[HSE06] Si dangling bond (backed by two Si and one O) with Sb in place of the Si near the interface of La-doped HfO2/SiO2 on Si(001), 0.4 Å into the Si from interface 4, the lower (001) face of Si against SiO2 (remark: one site in one model): net magnetic moment (spin only) in charge state 0 = 0.00 μB, length of the shortest bond formed by the Sb atom, with O, charge state 0 = 1.991 Å, intrinsic atomic orbital charge, Sb atom, q = 0 = 0.63 e